Computed values

formula	space group	system	method	result
Pt2SSe	P-4m2	temperature: 300, mass of: Se, mass: 32.0	Boltzmann equation in PET-MAD, on a structure that the potential relaxed and DFT didn't, with Se's mass set to 32	average lattice thermal conductivity at 300 K from the Boltzmann transport equation (machine-learned potential, mass of one element changed) 54.40 W/(m K); lattice thermal conductivity along the most conductive direction at 300 K from the Boltzmann transport equation (machine-learned potential, atomic mass of one element changed) 56.55 W/(m K); lattice thermal conductivity along the least conductive direction at 300 K (BTE, machine-learned potential, atomic mass of one element changed) 50.12 W/(m K); MLIP-BTE phonon thermal conductivity anisotropy factor (highest/lowest direction) at 300 K with one element's atomic mass modified 1.13; average isotopically pure lattice thermal conductivity at 300 K (BTE, machine-learning potential, atomic mass of one element changed) 56.49 W/(m K); phonon ⟨Γ/ω⟩ at 300 K (MLIP, BTE, modified mass for one element) 0.28 %
InO	I4/mmm	(100) surface	DFT (r2SCAN)	surface energy σ 0.8 J m⁻²
Zn3As2Se6	I-43m	temperature: 300	DFT (r2SCAN)	four-phonon scattering rate of heat-carrying phonons normalized to their total rate at 300 K (Boltzmann equation, r2SCAN functional) 8.0 %
titanium tungsten boride (Ti2WB4)	Imm2	-	r2SCAN, with independent particles	film extinction coefficient at 193 nm 2.04; n (film, λ = 193 nm) 2.06; layer thickness d (OD = 3, λ = 193 nm) 52 nm